Calculated properties

Formula	Symmetry	Functional	300 K effective moment of the f-block ion in the free-ion limit [Bohr magnetons]
SmMo2Si2C	P4/mmm	the free ion's multiplets	1.6